Calculated properties

Sm$_{6}$NpO$_{12}$ (R-3) by r²SCAN (remark: 4f levels left out) -> calculated energy gap 2.23 eV
Mg$_{2}$ZnS$_{3}$ (Cc) by DD-r²SCANH with spin-orbit coupling -> calculated energy gap 5.03 eV